Simulation summary

Within DFT (PBEsol), a Ga substitutional on Sn (GaSn) (site 1 of 2) in orthorhombic Sn2Au (Pbca) (1 out of 16) is found to have a unit cell dimension a of 6.885 angstrom, a lattice parameter b of 7.023 angstrom, a unit-cell parameter c of 11.76 angstrom, a mean dopant–neighbour distance over the 4 closest atoms of 2.702 angstrom and a per-atom volume change ΔV/V0 of -1.326 %.